compound & space group & case & functional & remark & result \\
\hline
bulk BaF2 & Fm-3m & etch reaction BaF2(s) + 2 C2H6(g) → Ba(C2H5)2(g) + 2 HF(g) & ωB97M-V//r2SCAN+rVV10 & only r2SCAN+rVV10 has a lab check's verdict & overall ΔE per removed atom 9.99 eV \\
amorphous In-Ga-Zn-O (In:Ga:Zn = 2:1:1) & - & O atom (neighbours In at 2.08 Å (which has 5 O), In at 2.10 Å (4 O), In at 2.27 Å (4 O), In at 2.30 Å (5 O); 2.69 Å from the defect) at an O vacancy (charge 0; the missing O was bonded to 3 In and 1 Zn; nearest metals Zn at 1.5 Å, In at 2.1 Å, In at 2.1 Å, In at 2.6 Å and In at 3.5 Å) & r2SCAN ΔSCF & not checked against measurements; a learned potential made the glass; it may ionize in a larger cell & O 1s core-level shift (CLS) from the mean O binding energy in the pristine film 0.35 eV \\
reaction H2O2* → 2 OH* on Ir(111) precovered with 1.9 hfac per nm² & - & 1.61 nm² cell, hfac: hexafluoroacetylacetonate & r2SCAN+rVV10//rev-vdW-DF2 & the same calculation in rev-vdW-DF2 missed its lab check on clean surfaces' barriers; the saddle has no imaginary mode on a rigid slab; any barrier to entering the layer is left out; the saddle is mainly another motion than the bond's breaking; the top lies below the separated reactants or products & apparent activation energy relative to the gas-phase reactant -1.23 eV \\
vacancy-compensated Al-doped HfO$_{2}$ in the antipolar Pbca structure, 12.5% Al on cation sites, 3.12% V_O on O sites & - & epitaxially strained to the (001) plane of the polar phase at +2% biaxial strain, in its own lowest-energy orientation, single Hf$_{28}$Al$_{4}$O$_{62}$ SQS & PBEsol & not checked against measurements & shortest edge length of the pseudo-cubic unit cell 4.865 Å; intermediate edge length of the pseudocubic cell 5.076 Å; longest edge of the pseudocubic cell 5.348 Å \\
Si2CN4 & Aea2 & Sb on C's site & DD-RSH-CAM & this method missed its lab check on levels & ZPL of the conduction-band-to-defect transition (initial charge state 0) 4.39 eV; reorganisation energy λ for electron capture by a centre of charge 0 0.77 eV; average phonon energy for electron capture in charge state 0 96 meV; lower limit of the Huang-Rhys parameter for electron capture at q = 0 8.0; classical barrier for electron capture by multiphonon emission at a center of charge 0 4.29 eV; photoluminescence peak energy for radiative recombination of a conduction-band electron with the defect in charge state 0 3.63 eV \\
aqueous cleavage of the Si-H bond of Si-H on the dimer of a nine-atom cage cut from Si(100) and capped with H (a cluster model of silicon) by HF with H3O⁺ & - & with 3 extra waters treated explicitly, 1 mol L⁻¹ preassembled etchant, direct pathway involving no adduct & LC-ωPBE-D3(BJ)/SMD//B3LYP-D4 & this method missed its lab check; a structure keeps a stray imaginary mode & Gibbs free energy change from the separated reactants to the product complex at 25 °C -26.8 kJ/mol \\
Hf(NMe2)4 adsorbed on fluorinated anatase TiO2(001), with 4.7 terminal F per nm² & - & coverage 0.78 per nm², reacted: split into HfC6H18N3 (on F, O and Ti) and C2H6N (on Ti), 1 Hf-N bond opened & r2SCAN+rVV10 & not checked against measurements; the real surface's reconstruction is left out; other products may be lower & E$_{ads}$ for reactive adsorption from the gas phase (negative if exothermic) -3.56 eV \\
aqueous conversion of [Ce(C4H2O4)(H2O)8]⁺ (capped square antiprismatic, doublet, ligand bound by 1 carboxyl O) to [Ce(C4H2O4)(H2O)6]⁺ (square antiprismatic, doublet, ligand bound by 2 carboxyl O) & - & balanced by liquid water; ligand, in any protonation state: maleate & r2SCAN-D4/SMD//B3LYP-D4 with no outer waters & not checked against measurements; Ce's f orbital was held fixed, which can move it by several kJ/mol & standard Gibbs energy difference (products − reactants) at 25 °C -10.8 kJ/mol \\
diamond (C) & - & vacancy–beryllium complex (V$_{C}$–Be$_{C}$), lowest formation energy configuration for each q & HSE06 & - & ε(-1/-2) − E$_{VBM}$ at ΔV/V = -1.5% (hydrostatic) 2.769 eV; ε(-1/-2) − E$_{VBM}$ at ΔV/V = +1.5% (hydrostatic) 2.681 eV; charge transition level ε(-1/-2) relative to the VBM at -2% biaxial strain in the (001) plane, most favorable defect orientation 2.757 eV; charge transition level ε(-1/-2) relative to the VBM at +2% biaxial strain in the (001) plane, most favorable defect orientation 2.433 eV; ε(-1/-2) − E$_{VBM}$ for the lowest-energy orientation under [110] uniaxial stress at -1% strain 2.714 eV; ε(-1/-2) − E$_{VBM}$ for the lowest-energy orientation under [110] uniaxial stress at +1% strain 2.679 eV \\
amorphous In-Ga-Zn oxide (In:Ga:Zn = 1:4:1) & - & O atom (neighbours Ga at 1.84 Å (which has 4 O), Ga at 1.84 Å (3 O), Ga at 1.95 Å (6 O); 2.94 Å from the defect) at an O vacancy with one H 3.7 Å away (charge 0; as H on metal; the missing O was bonded to 3 Ga; the metals nearest to the vacant site are Ga at 1.5 Å, Zn at 2.1 Å, Ga at 2.6 Å, Ga at 3.1 Å and In at 4.0 Å) & HSE06 on r2SCAN geometries & not checked against measurements; a learned potential made the glass; this form is never the stable one in HSE06 & Fermi contact coupling A$_{iso}$ of ¹⁷O -45.9 MHz; smallest-magnitude principal value of the ¹⁷O hyperfine tensor -31.6 MHz; oxygen-17 principal hyperfine parameter A of intermediate magnitude -31.9 MHz; principal ¹⁷O hyperfine coupling constant of largest magnitude -74.2 MHz \\
BAs & F$\bar{4}$3m, No. 216 & relaxed [111] tensile loading at a fixed hydrostatic pressure of 4 GPa, with the pressurized crystal as the stress and strain reference & r²SCAN & - & bond distance r_B–As (bond with the largest elongation, ε$_{tensile}$ = 12.5%) 2.308 Å; bond distance r_B–As (bond with the largest elongation, ε$_{tensile}$ = 15%) 2.383 Å; bond distance r_B–As (bond with the largest elongation, ε$_{tensile}$ = 17.5%) 2.467 Å; bond distance r_B–As (bond with the largest elongation, ε$_{tensile}$ = 20%) 2.581 Å \\
amorphous In-Ga-O with In:Ga = 3:1 & - & O atom (bonded to 2 In and 1 Ga; 3.62 Å from the defect) at interstitial H (charge +1; as a hydroxyl; nearest metals In at 2.7 Å, In at 2.7 Å, In at 2.8 Å, Ga at 3.1 Å and In at 3.5 Å) & HSE06 on r2SCAN geometries & such values missed their lab check; a learned potential made the glass & ¹⁷O quadrupolar coupling constant C_Q 4.83 MHz \\
Zr–O bond cleavage in Zr(OH)$_{3}$-OZr(OH)$_{3}$ (a cluster model of ZrO$_{2}$) by OH⁻ in aqueous solution & - & 1 M etchant, +2 explicit H2O, hydrolytic cleavage & LC-ωPBE-D3(BJ)/SMD//B3LYP-D4 & this method missed its lab check; the metal has fewer neighbors than in many solids, so may react far more easily than its film; the metal may hold too few waters; ωB97M-V's barriers on metals are below measured ones; forms with a further bridge, which can be much lower, were left out & overall free-energy barrier ΔG‡ (25 °C, largest climb from the reactants or any earlier minimum) 47.4 kJ/mol; log10 of the Eyring rate constant per bond (s⁻¹) at 25 °C and 1 M etchant 4.5 \\
SiH$_{3}$CH$_{3}$ on CH$_{3}$O-covered, Si-terminated NbSi$_{2}$(10$\bar{1}$2) (CH$_{3}$O coverage 7.8 nm⁻²) & - & cell cross-section 1.53 nm^2 & r2SCAN+rVV10//rev-vdW-DF2 & the same calculation in rev-vdW-DF2 missed its lab check on clean surfaces; the surface itself rearranges; an adsorbed state may be short-lived & energy of adsorption (negative = exothermic) -0.26 eV \\
amorphous In-Ga-Zn-O (In:Ga:Zn = 3:1:1) & - & O atom (bonded to 2 In and 1 Ga; 2.86 Å from the defect) at interstitial H (charge -1; as a hydroxyl; nearest metals In at 2.4 Å, In at 2.7 Å, In at 2.7 Å, In at 3.0 Å and Ga at 3.2 Å) & HSE06 on r2SCAN geometries & such values missed their lab check; a learned potential made the glass; the structure isn't a minimum in HSE06; it may ionize in a larger cell; metals trap two of the electrons, and in HSE06 such forms are almost never as stable as charge +1; the sign means little, as η is near 1 & ¹⁷O quadrupolar coupling constant C_Q -4.67 MHz \\
AlAs & F$\bar{4}$3m, No. 216 & B-on-Al substitution at the As-core perfect 60° dislocation, Burgers vector 1/2⟨110⟩, line along ⟨110⟩, glide plane (111), core structure: glide set, with a 5/7 ring and a single period, one defect per 16.1 Å of line & r²SCAN & - & d$_{NN}$(B) at the dislocation core, q = 0 2.10 Å; Löwdin Q(B), core site, charge state 0 -0.38 e; lowest-energy site to core center distance (q = 0) 2.9 Å; excess Voronoi volume of its most stable site in the clean dislocation core, for charge state 0 -6.2 % \\
the reaction Cu(hfac)(cod)(g) + 3 Al(C2H5)3(g) → CuAl2(s) + Al(C2H5)2(hfac)(g) + cod(g) + 7 C2H4(g) + 7/2 H2(g) & - & cod: 1,5-cyclooctadiene, hfac: hexafluoroacetylacetonate & rev-vdW-DF2 & this method missed its lab check, putting depositions too far uphill & ΔE$_{rxn}$ (electronic) 3.72 eV; Δ$_{r}$G at 200 °C, p$_{i}$ = 1 bar for every gas -2.43 eV; Δ$_{r}$G at 300 °C, p$_{i}$ = 1 bar for every gas -3.51 eV; Δ$_{r}$G at 400 °C, p$_{i}$ = 1 bar for every gas -4.57 eV \\
monoclinic ZrO2 & P21/c & Ti on Zr's site next to interstitial O, in its lowest form at each charge & r²SCAN & not checked against measurements & relaxation volume in charge state 0 4.4 Å3; biaxial strain coefficient of the formation energy, (001) plane, tensile strain positive, charge state q = 0 138 meV/%; slope of defect formation energy vs. axial tensile strain, uniaxial stress in the [100] direction, q = 0 -38 meV/% \\
zinc cluster (n = 6) on a bare MgO(100) substrate & - & lowest-energy structure found, unreacted with the surface & HSE06+D3(BJ)//r2SCAN+rVV10 & the same calculation in r2SCAN+rVV10 missed its lab check; a larger cell may hold a lower, longer shape; the flat form isn't level & E$_{b}$/n relative to isolated adatoms (positive = attractive) 0.26 eV; average binding energy per atom of the supported cluster, free-atom reference (positive = bound) 0.58 eV; fragmentation energy, N → 4 + 2 atoms, both fragments adsorbed 0.61 eV \\
amorphous In-Ga-Zn oxide (In:Ga:Zn = 3:2:1) & - & In atom (with a share of the trapped electrons; neighbours O at 2.21, 2.26, 2.34 and 2.54 Å; nearest metal Ga at 3.19 Å; 1.75 Å from the defect) at an O vacancy (charge 0; the missing O was bonded to 1 In, 1 Ga and 1 Zn; nearest metals In at 1.8 Å, Ga at 2.5 Å, Zn at 2.6 Å, Zn at 2.7 Å and In at 3.3 Å) & r²SCAN & such values missed their lab check, which had only other elements; a learned potential made the glass; it may ionize in a larger cell & ¹¹⁵In quadrupolar coupling constant C_Q -236 MHz; electric field gradient asymmetry parameter 0.46 \\
an O vacancy near the interface of amorphous Y2O3 on amorphous SiO2 & - & 1.7 Å into the amorphous Y2O3 from interface 1, at a site bonded to 4 Y & HSE06 & one site in one model & integrated spin density in charge state 0 0.00 μB; shortest distance between Y atoms on opposite sides of the vacancy, charge state 0 3.31 Å \\
reaction MoH2Cp2* → MoHCp2* + H* on Mo(110) precovered with 11.4 O per nm² & - & cell cross-section 1.75 nm^2 & harmonic transition-state theory on RPBE//rev-vdW-DF2 & the layer has a lower arrangement that the search missed; the barrier may be far too high, as the path may not begin at the reactant's lowest pose; the layer rearranges into a higher form than its reference, and a lower one may exist; only an estimate, as no saddle converged; may be too fast, as any rise to the separated fragments isn't counted & log10(reaction probability per collision from the gas) at 300 °C, site blocking by the layer ignored -15.5 \\
aqueous F⁻-assisted H$_{2}$O$_{2}$ oxidation of the Ge-H bond of GeH$_{2}$(SiH$_{3}$)-H, a cluster model for SiGe & - & microsolvated by 3 additional waters, 1 M etchant with its components preassociated, oxidation in a single step & ωB97M-V/C-PCM//B3LYP-D4 & this method missed its lab check; B3LYP-D4 and ωB97M-V disagree, so the saddle may be misplaced; probably too high, as this functional overestimates saddles with a long O-O bond; ωB97M-V's barriers for Ge and SiGe are far above those from measured etch rates & overall free-energy barrier ΔG‡ (25 °C, largest climb from the reactants or any earlier minimum) 171.6 kJ/mol; log10 of the reaction rate per bond in 1/s from the Eyring equation at 25 °C with the preassociated etchant complex at 1 M -17.3 \\
reaction NiCp(NO)* → Ni(NO)* + (Cp)* on Si-terminated NiSi2(111) precovered with 15.6 Si per nm² & - & cell cross-section 1.15 nm^2 & rev-vdW-DF2 & this method missed its lab check on clean surfaces' barriers; the surface itself rearranges; the clean surface was searched harder than the layer; only an estimate, as no saddle converged & TS energy shift, covered minus clean surface, gas-referenced 0.98 eV \\
reaction Ru(CH3C(CH)CHC(CH2)CH3)* → Ru* + CH3C(CH)CHC(CH2)CH3* on Ru(10-15) precovered with 13.3 O per nm² & - & cell cross-section 1.35 nm^2 & optB88-vdW//rev-vdW-DF2 & this method puts whole depositions too far uphill; the layer rearranges into a higher form than its reference, and a lower one may exist; the search may have missed a lower arrangement of the layer & Δ$_{r}$E for separately adsorbed species 0.61 eV \\
free-standing (101) slab of polar orthorhombic (Pca21) Hf$_{0.5}$Zr$_{0.5}$O$_{2}$ with 8 cation layers & - & c-axis polar, Hf and Zr planes alternating, in-plane biaxial strain of -1.5%, 1 × (OH⁻ on +P, H⁺ on −P) per 36 Å² cell & r2SCAN on r2SCAN+rVV10 geometries & not checked against measurements; the bare film is only metastable & total-energy change per pair of compensating surface charges, relative to the bare film, with H$_{2}$O consumed (negative if favored) -3.541 eV \\
AlN & - & hydrogen–titanium complex (H$_{i}$–Ti$_{Al}$), charge -1, spin 1/2, about Cs symmetry, nucleus: Al with 4 N at 1.86 to 1.90 Å, 3.13 Å from the atom with the most spin & PBEsol on HSE06 geometries & - & ²⁷Al C$_{Q}$ -1.43 MHz; Voronoi spin population of the atom 0.009 electrons \\
second intermediate formed when the Si–O bond of the SiO$_{2}$ cluster model SiF$_{3}$–OSi(OH)$_{3}$ is cleaved by acid hydrolysis with H$_{3}$O⁺ in water & - & 4 further explicit waters, etchant at 1 mol/L, associative path; at this point: adduct & ωB97M-V/SMD//B3LYP-D4 & - & Wiberg bond index (WBI) for the Si-O bond to the departing group 0.66; intrinsic atomic orbital partial charge on the central silicon atom 2.02 e; net atomic charge of the leaving O from IAO population analysis -1.02 e \\
slab of Si$_{0.5}$Ge$_{0.5}$(100)-(2×1) with one Cl at each end of every surface dimer & - & one impact of a neutral 25 eV Xe atom, incident along the surface normal, aim point 0.1 Å from the topmost Si, trajectory 0.64 Å from Cl (1.9 Å above the top) and 0.10 Å from a top Si, T = 0 K, at peak force on the projectile & RPBE on r2SCAN geometries & not checked against measurements; one trajectory, not a mean & relative potential energy (reference: substrate at rest, projectile far from the surface) 6.97 eV \\
additional Ar atom in a-Ta$_{4}$N$_{5}$ & - & average over simulation cells, without tunneling correction & PBEsol + harmonic transition-state theory on rescaled r2SCAN geometries and vibrations & not checked against measurements; a cell of the glass isn't fully settled; the settled glass's own saddles weren't calculated, which makes the barrier unsure; a most stable site has a host atom moved to another place, and a lower one may have been missed; mostly host atoms move at a saddle, so the prefactor is poor; leaves out a cell with no converged saddle; for H in metallic glasses such barriers are mostly above the measured ones; a learned potential made the glass; may be off by several orders of magnitude & log₁₀[D(25 °C)/(m²/s)] -91.8; log₁₀[D(100 °C)/(m²/s)] -74.8; log₁₀[D(400 °C)/(m²/s)] -44.8 \\
(2×1)-reconstructed Si(100) surface with each dimer atom capped by a single H & - & etch step (*Si)2(*SiH)SiH + F2(g) → (*Si)2SiHF + *SiHF (F2 breaking the Si-Si dimer bond; biaxially strained by -2%), supercell cross-section 1.14 nm² & r2SCAN+rVV10 & its k-points omit Γ, so the gap may be too wide & highest occupied level of the slab relative to the vacuum level before reaction -5.05 eV; vacuum-aligned LUMO level of the starting slab -3.39 eV \\
amorphous SiO$_{2}$ with a surface OH density of 4.1 nm⁻² & - & band of the rock of CH3 bonded to C (mixed with the twist of CH2 bonded to C and Si; wag of CH2 bonded to C and Si; the higher in wavenumber of 2 such; one mode per cell) at the reacting site before the step O-H* + O-Si(nPr)Cl2* → (O)2Si(nPr)Cl* + HCl (earlier: Si(nPr)Cl3 binds at O-H and loses Cl as HCl), supercell cross-section 1.5 nm² & PBEsol & such values missed their lab check in r2SCAN+rVV10; one small patch, and a learned potential made the glass & vibrational frequency in the harmonic approximation 1176 cm^-1 \\